DFT results

At the M11-L level, BaBiF6 in R-3m (at 8 GPa) shows a density of states N(E) averaged over approximately EF ± 0.2 eV of 0.434 states/eV per atom. According to HSE, YSH in No. 187 has a computed energy band gap of 2.41 eV. At the BEEF-vdW level, GeRhF6 in No. 148 shows a magnetization M of 0.12 μ_B/atom. At the optB88-vdW level, CaBPO5 in No. 152 shows a computed energy band gap of 5.58 eV.